DFT results

- AlInLi2S2Se2 (C2): M06-2X calculated direct gap Eg,dir 5.864 eV
- HfSiSe4 (I4_1/amd): hybrid DFT (HSE06) volume per atom 24.3 Å³/atom
- Zr2TaSe6 (P-3m1): rVV10 DOS within ~0.2 eV of EF 0.355 states/eV per atom
- GeSn2S2Se4 (P3m1): r2SCAN+rVV10 formation energy per atom -0.39 eV/atom
- Rb2GeCl5Br (I4mm): DFT-PBEsol average high-frequency dielectric constant 3.146, static refractive index n(0) averaged over directions 1.774
- Ga5RuY (P4/mmm): DFT (r2SCAN) electron-phonon resistivity at 300 K 20.8 μΩ-cm
- Ta2O3 (C2/c): hybrid DFT (HSE06) calculated VBM–CBM gap 0.00 eV
- Y3Au3Ag3Al2Ga (Imm2), +1.2% uniaxial strain along [001]: DFT-PBEsol DOS within ~0.4 eV of EF 0.376 states/eV per atom, elastic strain energy 0.393 meV atom⁻¹, stress along the uniaxial loading direction (positive for tension) 0.529 GPa
- IrHfLiGe (F-43m): PET-MAD-S 1.6 (machine-learned potential) volume per atom 15.2 Å³/atom
- BTe (P-3m1): PBEsol+D3(BJ) volume per atom 19.2 Å³/atom
- SnZn2SiSb4 (I-4): MS-B86bl volume per atom 29.8 Å³/atom
- Ru2RhTa (I-4m2): DFT (r2SCAN) volume per atom 14.5 Å³/atom